DFT results

Compound & Symmetry & Case & Method & Remark & Result \\
\hline
a-Al2O3 on monolayer MoS2 & - & O atom (bonded to 4 Al at 1.90 to 1.96 Å; 6.5 Å into the amorphous Al2O3 from the interface) in a stack & r2SCAN ΔSCF on HSE06+D3(BJ) geometries & atoms' shifts narrowly missed their lab check; one small model of the interface & O 1s core-electron binding energy shift (ΔCEBE), with the a-Al2O3 interior average set to zero 0.51 eV \\
polar orthorhombic (Pca21) HfO2 with Dy on 12.5% of the cation sites and compensating vacancies on 3.12% of the O sites & - & stress-free, one quasi-random Hf28Dy4O62 cell, uniform polarization reversal with oxygen crossing the cation planes, through Pbcm & PBEsol & not checked against measurements & ΔE_sw (switching barrier) 175.9 meV per formula unit; energy of the polarization-reversed state with respect to the starting state, for a fixed dopant arrangement 21.9 meV per formula unit; P_s along c (ΔP/2) 69.5 μC cm⁻² \\
gaseous SiMe2Et & - & name: ethyldimethylsilicon & ωB97M-V without VV10//ωB97X-D3(BJ) & not checked against measurements & rotationally averaged electronic polarisability in the static limit 12.6 Å³ \\
cobalt monosilicide (CoSi) & P213 & Hf atom occupying a Co lattice site & PBEsol & not checked against measurements; may not be converged with the cell's size & ΔE_f relative to the most stable Hf site (Co-rich limit set by E_f = 0 for a native defect) 3.99 eV; ΔE_f relative to the most stable Hf site (Si-rich limit set by E_f = 0 for a native defect) 0.00 eV; defect formation energy relative to the lowest-energy Hf site, with chemical potentials halfway between their extremes 1.95 eV \\
amorphous InGaZnO4 generated with a cooling rate of 270 K/ps & - & In atom (bonded to 6 O; 3.48 Å from the defect) at interstitial H (charge +1; as a hydroxyl; nearest metals Zn at 2.6 Å, Ga at 2.7 Å, In at 2.7 Å, Zn at 2.7 Å and Zn at 2.8 Å) & LAK on r2SCAN geometries & such values missed their lab check, which had only other elements; a learned potential made the glass & nuclear quadrupole interaction constant C_Q(¹¹⁵In) 152 MHz \\
gaseous NH2Cl & - & name: chloroamine & ωB97M-V//ωB97X-D3(BJ) & - & ΔE for cation relaxation from the neutral equilibrium structure -0.80 eV \\
amorphous 2:2:1 indium-gallium-zinc oxide & - & Ga atom (bonded to 4 O at 1.80 to 1.88 Å), quenched sample no. 8, free of defects & r2SCAN with semicore states & such values missed their lab check; a learned potential made the glass & C_Q (e²qQ/h) of ⁷¹Ga -18.3 MHz \\
amorphous 3:1:1 indium-gallium-zinc oxide & - & In atom (bonded to 5 O; to 6 O without the defect; 2.42 Å from the defect) at an O vacancy (charge +2; the missing O was bonded to 2 In and 2 Zn; nearest metals Zn at 2.2 Å, In at 2.4 Å, In at 2.5 Å, Zn at 2.7 Å and Ga at 3.4 Å) & HSE06 on r2SCAN geometries & such values missed their lab check, which had only other elements; a learned potential made the glass & nuclear quadrupole interaction constant C_Q(¹¹⁵In) 169 MHz \\
β-Si3N4(0001) surface with 6.0 NH2 and 6.0 NH groups per nm² & - & O atom (in O2; bonded to O) of reacted O3 (split into O2 (on Si) and H2NO (with NH2 from the slab, with no bond to the surface)), adsorbate coverage of 0.67 per nm² & PBEsol ΔSCF on r2SCAN+rVV10 geometries & not checked against measurements; other products may be lower; less sure, as electrons probably drifted into a level that the hole pulls down & core-level O 1s binding-energy shift (relative to O bonded to 2 O in gaseous O3) -11.30 eV \\
gas-phase reaction HfI4 + HOSiH2OSiH2OH → Hf(OSiH2OSiH2OH)I3 + HI & - & second reactant: a molecular model of a pair of neighbouring silanols; surface modeled: silica & ωB97M-V//ωB97X-D3(BJ) & another of the model's groups binds in the highest saddle, which may lie too low & Eckart tunnelling correction κ for the highest-energy TS at 100 °C 1; Eckart tunnelling correction κ for the highest-energy TS at 200 °C 1; Eckart tunnelling correction κ for the highest-energy TS at 300 °C 1; Eckart tunnelling correction κ for the highest-energy TS at 400 °C 1 \\
amorphous Rh80B20 & - & melt-quenched & PBEsol & a learned potential made the glass & DOS at the Fermi level 1.2 states/(eV atom) \\
loss of one Cl atom from adsorbed SiHCl2 to the surface, forming SiHCl* and Cl*, on Si-terminated NiSi2(111) & - & - & r2SCAN+rVV10//rev-vdW-DF2 & not checked against measurements & ΔE_rxn (species adsorbed separately) 0.00 eV \\
a-In-Ga-O (cation ratio In:Ga = 1:5) & - & O atom (bonded to 3 Ga; 3.33 Å from the defect) at an O vacancy holding two H (charge +2; as one H on metal and a hydroxyl; the missing O was bonded to 3 Ga; nearest metals Ga at 2.0 Å, Ga at 2.2 Å, Ga at 2.6 Å, Ga at 3.2 Å and Ga at 3.4 Å) & HSE06 on r2SCAN geometries & such values missed their lab check; a learned potential made the glass & C_Q (e²qQ/h) of ¹⁷O -4.54 MHz \\
antiparallel-stacked bilayer HfS2 (AbC CbA) & - & stacking notation starts at the bottom, capitals mark anions & LDA & not checked against measurements & E − E(AbC AcB) 47.51 meV per unit cell; interlayer spacing d (between the facing atomic planes) 3.366 Å \\
interstitial-type O defect near the boundary of non-crystalline Al2O3 on non-crystalline InGa3Zn2O8 & - & 1.2 Å into the amorphous Al2O3 from interface 2, bonded to 1 Ga + 1 O + 1 Zn at charge +2, bonded to 2 Al + 1 Zn at charge -2 & HSE06 & one site in one model; a metastable level; the glass itself may hold the carrier; not converged with the cell's size; this method missed its lab check & Fermi level above the amorphous InGa3Zn2O8 VBM at which charge states 0 and -1 have equal formation energy 2.54 eV; E_c − E(0/-1), amorphous InGa3Zn2O8 0.32 eV; Fermi level above the amorphous Al2O3 VBM at which charge states 0 and -1 have equal formation energy 2.19 eV; E_c − E(0/-1), amorphous Al2O3 3.25 eV \\
Si3Ge (P-4m2) with Ga on 2.08% of the Si sites (7.5×10²⁰ cm⁻³) & - & ordered alloy, periodic array of neutral dopants, site beside 2 Si and 2 Ge, at the undoped r2SCAN lattice, site symmetry mm2, no spin-orbit coupling & HSE06 on r2SCAN geometries & not checked against measurements; another form is close in energy, and other methods may prefer it & ΔE_VBM (doped minus undoped, host cores aligned) 0.155 eV; spectral weight P_Km(k) of the valence band edge state 96 %; fraction of the valence band edge state on gallium 3.6 %; doping-induced conduction band edge shift (aligned at the host cores) 0.060 eV; fraction of spectral weight preserved at the conduction band edge 99 %; fraction of the conduction band edge state on gallium 1.2 % \\
neutral Pd atom interacting with a neutral Cd atom in vacuum & - & lowest-lying state found, central collision (b = 0), energy in the centre-of-mass frame & scalar-relativistic MP2 & not checked against measurements & minimum approach distance at an energy of 1 eV 2.020 Å; minimum approach distance at an energy of 3 eV 1.902 Å; minimum approach distance at an energy of 10 eV 1.707 Å; minimum approach distance at an energy of 30 eV 1.484 Å; minimum approach distance at an energy of 100 eV 1.210 Å; minimum approach distance at an energy of 300 eV 0.952 Å \\
a-In-Zn-O (cation ratio In:Zn = 1:3) & - & O atom (of a hydroxyl; neighbours Zn at 1.97 Å (which has 4 O), Zn at 2.17 Å (5 O), Zn at 2.37 Å (5 O); H at 0.985 Å; 0.98 Å from the defect) at interstitial H (charge -1; as a hydroxyl; nearest metals Zn at 2.3 Å, Zn at 2.4 Å, Zn at 2.5 Å, Zn at 2.7 Å and Zn at 2.9 Å) & HSE06 on r2SCAN geometries & such values missed their lab check; a learned potential made the glass; it may ionize in a larger cell; metals trap two of the electrons, and in HSE06 such forms are almost never as stable as charge +1; includes a lasting rearrangement of the glass; the sign means little, as η is near 1 & C_Q (e²qQ/h) of ¹⁷O -5.27 MHz; quadrupolar asymmetry 0.99 \\
α-quartz silicon(IV) oxide & - & Pt interstitial, M_tot = 1 μ_B at q = +1, M_tot = 0 μ_B at q = 0 & DD-r2SCAN & - & (+/0) charge transition level above the VBM 5.62 eV; (+/0) charge transition level below the CBM 4.96 eV \\
negative-ion formation pathway Pt(PF3) + e⁻ → PF3⁻ + Pt in the gas phase & - & - & r2SCAN-D4//ωB97X-D3(BJ) & not checked against measurements; includes a large, rough spin-orbit shift; a ground state's spin is unsure & thermochemical threshold at 0 K 3.40 eV \\
MoF6 on the 0.5 ML threefold-O (2×1) precovered Mo(110) surface & - & molecular adsorption, coverage 0.89 nm⁻² & r2SCAN+rVV10 & not checked against measurements; partly dissociated, with a bond stretched by over 18%; at best metastable, as a reacted form is lower in r2SCAN+rVV10; a bond of the surface opens & ΔE_ads (negative means binding) -2.15 eV \\
B1-phase AlN with Zn occupying 25% and Ti occupying 25% of cation sites & - & 0 GPa, Al24Zn12Ti12N48 quasirandom supercell, single configuration & r²SCAN & the same calculation in r2SCAN+rVV10 missed its lab check & total energy relative to the wurtzite structure 260.6 meV per formula unit \\
Pca2₁ HfO2 with an uncompensated oxygen-vacancy concentration of 1.56% of the O sublattice & - & (001) film under -2% biaxial epitaxial strain, Hf32O63 cell & r2SCAN+rVV10 & - & mass density 10.846 g/cm^3; effective polar phonon wavenumber 332 cm⁻¹ \\
the reaction CH2NCH* → CH2N* + CH* on Si-terminated tetragonal WSi2(112) & - & - & harmonic transition-state theory on optB88-vdW//rev-vdW-DF2 & the same calculation in rev-vdW-DF2 missed its lab check on barriers; the surface itself rearranges; the barrier may be too low, as DFT didn't follow the whole path & log₁₀(k_−1/s⁻¹), reverse step, per site with θ = 1 for each reacting adsorbate, T = 300 °C -5.8 \\
splitting of surface-bound C2H2 into 2 surface-bound CH fragments on iridium(111) with a pre-existing zinc coverage of 15.5 atoms per nm² & - & A = 1.03 nm² & RPBE//rev-vdW-DF2 & the saddle has no imaginary mode on a rigid slab; the clean surface's value is doubtful & difference in gas-referenced transition-state energy between the covered and clean surfaces (covered − clean) 3.88 eV \\
rock salt Al0.83Sc0.17N with compensating vacancies on 2.08% of the cation sites and compensating vacancies on 2.08% of the N sites & - & stress-free, one quasi-random Al39Sc8N47 cell & r²SCAN & - & lattice constant a 4.141 Å \\
a free-standing (101) film of 6 cation layers cut from tetragonal (P42/nmc) HfO2 & - & indexed on a 3.6 × 3.6 × 5.2 Å cell, bare, doped with 1 Y for Hf and 1 interstitial H per 45 Å² cell, dopants in the middle layers & r2SCAN+rVV10 & not checked against measurements; the doped film is only metastable & mean CN_eff(Y) 7.7; ⟨d_bond⟩ of Y 2.318 Å; average q_Bader(Y) 2.26 e; minimum Y–H distance 2.64 Å; average change in host bond vectors far from the dopant sites 0.09 Å \\
scission of surface-bound CH3NCCH2 into surface-bound CH3N and CH2C on the Al/Ni termination of NiAl(110) & - & - & rev-vdW-DF2 & not checked against measurements & ΔE_rxn (species adsorbed separately) 0.00 eV \\
gaseous MnBr(CO)5 & - & name: bromopentacarbonylmanganese & ωB97M-V without VV10//ωB97X-D3(BJ) & not checked against measurements & rotationally averaged electronic polarisability in the static limit 18.2 Å³ \\
gas-phase reaction MoCl5 + Si(NH2)4 → Mo(NHSi(NH2)3)Cl4 + HCl & - & second reactant: a molecular model of an amino group; surface modeled: silicon nitride & transition-state theory with Eckart tunneling on r2SCAN-D4//ωB97X-D3(BJ) (ωB97X-V for some structures) & not checked against measurements; another of the model's groups binds in the highest saddle, which may lie too low; overstated, as the saddle lies below the reactants & log10 k at 100 °C (high-pressure limit, k in cm³ molecule⁻¹ s⁻¹) -13.3; log10 k at 200 °C (high-pressure limit, k in cm³ molecule⁻¹ s⁻¹) -13.9; log10 k at 300 °C (high-pressure limit, k in cm³ molecule⁻¹ s⁻¹) -14.3; log10 k at 400 °C (high-pressure limit, k in cm³ molecule⁻¹ s⁻¹) -14.6 \\
Mg-Hf co-doped wurtzite AlN with 8.33% Mg and 8.33% Hf on the cation sites & - & (0001) film, +1% biaxial strain, one Al40Mg4Hf4N48 SQS & r²SCAN & not checked against measurements & lattice constant a 3.207 Å; c 4.969 Å \\
gaseous CHFI2⁺ & - & doublet, rearranged, cation of: fluorodiiodomethane & ωB97X-D3(BJ) & - & Hirshfeld spin population on the F atom 0.00; Hirshfeld spin population on each I atom 0.49 \\